DFT results

At the r²SCAN+rVV10 level, La4BiTe3 in I4/mmm, No. 139 shows a calculated density of 6.93 g/cc, a formation energy ΔEcp relative to the most competing phases of 0 meV/atom, an E_coh per atom of 5.09 eV atom⁻¹ and an electronic density of states at the Fermi level N(EF) of 0.57 per eV per atom.